First-principles data

Task: estimate the HISS result for the (Cl_C–As_Si) defect complex in 4H-SiC (P63mc, #186) (on a hexagonal Si lattice site and a quasi-cubic C lattice site, total spin moment 1 μB in the +3 charge state and 0 μB in the +2 charge state) (remark: the pair isn't bound at some charges; such barriers missed their lab check, and real ones can be far lower).
Answer: classical hole-capture energy barrier from the crossing of the configuration-coordinate curves, initial charge +2 0.18 eV and E_b (Marcus), hole capture, q = +2 0.16 eV

Q: What does r2SCAN meta-GGA give for the point defect Ni_Ti in anatase (TiO2) (spin magnetic moments of 1 and 0 μB in charge states +1 and 0, respectively) (remark: the same atoms are lower as another defect; such barriers missed their lab check, and real ones can be far lower)?
A: The E_b,n (classical, CC diagram, q = +1 before capture) is 0.40 eV.

Task: estimate the r2SCAN meta-GGA result for Sb on Ga's site in beta-Ga2O3 (C2/m) (on the Ga site with 6 O neighbours at a mean 2.00 Å, net spin 1 μB at charge +1 and 0 μB at charge 0) (remark: one charge is never the lowest (negative U); the host also self-traps holes; such barriers missed their lab check, and real ones can be far lower).
Answer: classical hole-capture energy barrier from the crossing of the configuration-coordinate curves, initial charge 0 0.51 eV

Task: estimate the r2SCAN meta-GGA result for the (Ti_Si–Mg_Si) defect complex in β-Si3N4 (P63/m, #176) (spin magnetic moments of 1 and 0 μB in charge states -1 and -2, respectively) (remark: from an extrapolated curve; such barriers missed their lab check, and real ones can be far lower).
Answer: classical hole-capture energy barrier from the crossing of the configuration-coordinate curves, initial charge -2 0.04 eV and E_b (Marcus), hole capture, q = -2 0.01 eV